Formula & System & Functional & Remark & Result \\
\hline
amorphous W36Si14N50 with one added Si atom & largest-void insertion with ionic relaxation, mean of the per-site values & PBEsol on r2SCAN geometries & not checked against measurements; a learned potential made the glass & incorporation energy with respect to bulk Si -0.25 eV \\
wurtzite AlN with Y on 8.33% of the cation sites, with the dopants filling whole columns along c & stress-free, Al44Y4N48 cell, single domain & r2SCAN+rVV10 & this method missed its lab check & piezoelectric tensor component d33 5.8 pm/V; piezoelectric tensor component d31 -2.5 pm/V; piezoelectric tensor component d15 -3.5 pm/V; d33,f with in-plane substrate clamping, along c 4.29 pm/V \\
gas-phase reaction [CH3][N]1[SiH]2[N]([CH3])[C]12[CH3] → [CH3][N]1[SiH]2[N][C]12[CH3] + CH3 & - & r2SCAN+rVV10//PBE0-D3(BJ) & - & ΔH_298K of reaction 244.6 kJ/mol \\
amorphous In-Ga oxide (In:Ga = 3:1) & O atom (of a hydroxyl; neighbours In at 2.20 Å (which has 6 O), In at 2.27 Å (6 O), In at 2.37 Å (5 O); H at 0.977 Å; 0.98 Å from the defect) at interstitial H (charge +1; as a hydroxyl; nearest metals In at 2.5 Å, In at 2.7 Å, In at 2.7 Å, In at 2.9 Å and In at 3.2 Å), 1 eV broadening, energy scale calibrated to ZnO's measured peak & r2SCAN with a full core hole & such values missed their lab check; a learned potential made the glass & onset energy of the oxygen K-edge NEXAFS spectrum at the 0.25 Mb level 533.41 eV; intensity-weighted mean energy of the O K-edge absorption (528–548 eV) 539.18 eV; E_peak (O K-edge XAS, peak 1 of 3) 536.0 eV; position of the 2nd of 3 oxygen K-edge absorption peaks 540.5 eV; photon energy at the 3rd of 3 O K-edge absorption maxima 546.1 eV \\
pristine Cu(111) & tetraisopropoxohafnium adsorbed on a full inhibitor layer of butanethiol (bound by BuSH → C4H9S* + ½ H2; 6.1 per nm²), 1.48 nm² supercell & rev-vdW-DF2//r2SCAN+rVV10 & not checked against measurements & molecular E_ads, negative for exothermic adsorption -0.64 eV \\
wurtzite AlN co-doped with Zn (25% of cation sites) and Zr (25% of cation sites) & zero stress, one Al24Zn12Zr12N48 special quasirandom structure (SQS) & r2SCAN+rVV10 & not checked against measurements & lattice constant a 3.287 Å; c-axis lattice parameter 5.063 Å \\
Al(CH3)2Br adsorbed on Al/Sc-terminated Al3Sc(111) & - & rev-vdW-DF2 & this method missed its lab check; some starts fell apart, so it may be short-lived & adsorption energy, with more negative values meaning stronger binding -1.47 eV; formation energy ΔEf with respect to solid aluminum and gaseous HBr, CH4 and H2 -1.32 eV \\
wurtzite Zn0.67Mg0.33O:Li (4.17% of cation sites) with compensating O vacancies (2.08% of O sites) & zero stress, one Zn30Mg16Li2O47 special quasirandom structure (SQS) & r2SCAN+rVV10 & - & Zn effective coordination number 3.9; average bond length of Zn 1.963 Å; Mg effective coordination number 4.0; average bond length of Mg 1.962 Å; Li effective coordination number 3.4; average bond length of Li 1.933 Å \\